monoclinic ZrO$_{2}$ (P2$_{1}$/c, no. 14), iron dopant on a zirconium site (Fe$_\text{Zr}$), charge -2, spin 2, about C1 symmetry, nucleus: Fe with 6 O at 2.09 to 2.34 Å, part of the defect and with the most spin by DD-PBE0 on HSE06 geometries -> net spin within the atom's Voronoi cell 3.725 electrons
orthorhombic HfO$_{2}$ (Pca2$_{1}$, no. 29), defect pair of a titanium dopant on a hafnium site and a fluorine dopant on an oxygen site (Ti$_\text{Hf}$–F$_\text{O}$), charge +2, spin 1/2, on the O site with 3 Hf at a mean 2.10 Å, about C1 symmetry, nucleus: Hf with 7 O at 2.02 to 2.33 Å, 2.33 Å from the atom with the most spin by r²SCAN on HSE06 geometries (remark: the electron may be partly the host's own) -> net spin within the atom's Voronoi cell -0.004 electrons
beta-Si$_{3}$N$_{4}$ (P6$_{3}$/m, no. 176), mercury dopant on a silicon site (Hg$_\text{Si}$), charge -1, spin 1/2, about Cs symmetry, nucleus: Si with 4 N at 1.68 to 1.74 Å, 1.68 Å from the atom with the most spin by DD-PBE0 on HSE06 geometries -> net spin within the atom's Voronoi cell -0.001 electrons
ZrHfO$_{4}$ (Pc, no. 7), defect pair of an yttrium dopant on a zirconium site and a titanium dopant on a hafnium site (Y$_\text{Zr}$–Ti$_\text{Hf}$), polar orthorhombic phase, Hf and Zr in alternate (001) planes, charge 0, spin 1/2, about C1 symmetry, nucleus: Y with 8 O at 2.16 to 3.02 Å, part of the defect, 2.38 Å from the atom with the most spin by PBEsol on HSE06 geometries (remark: a lower, rearranged state exists) -> net spin within the atom's Voronoi cell 0.000 electrons
diamond cubic Si (Fd-3m, no. 227), defect pair of a zinc substitutional and a platinum substitutional (Zn$_\text{Si}$–Pt$_\text{Si}$), charge -1, spin 1/2, about Cs symmetry, nucleus: Si with 1 Pt at 2.32 Å and 3 Si at 2.35 to 2.39 Å, 2.32 Å from the atom with the most spin, mean of 2 alike by hybrid DFT (HSE06) (remark: sensitive to the k-mesh) -> net spin within the atom's Voronoi cell 0.060 electrons, s-orbital spin population in the atom's PAW sphere 0.003 electrons, p-orbital spin population in the atom's PAW sphere 0.014 electrons, integrated d spin density inside the atomic PAW sphere 0.004 electrons
α-quartz SiO2 (P3221), F on O's site next to Zr on Si's site, charge 0, spin 1/2, about C1 symmetry, nucleus: Si with 4 O at 1.61 to 1.62 Å, 4.83 Å from the atom with the most spin by PBEsol on HSE06 geometries (remark: this charge is never the stable one) -> net spin within the atom's Voronoi cell 0.011 electrons
α-Al$_{2}$O$_{3}$, defect pair of a zirconium dopant on an aluminum site and a magnesium dopant on an aluminum site (Zr$_\text{Al}$–Mg$_\text{Al}$), charge -1, spin 1/2, about C1 symmetry, nucleus: Zr with 6 O at 1.97 to 2.21 Å, part of the defect and with the most spin by DD-PBE0 on HSE06 geometries -> net spin within the atom's Voronoi cell 0.707 electrons
4H-SiC (P63mc), Al on Si's site next to Cl on C's site, 4H polytype, charge +1, spin 1/2, on the hexagonal site of C and the hexagonal site of Si, about Cs symmetry, nucleus: Si with 3 C at 1.83 Å, 1 Cl at 2.48 Å and 3 Si at 2.62 to 2.64 Å, with the most spin by PBEsol on HSE06 geometries -> net spin within the atom's Voronoi cell 0.240 electrons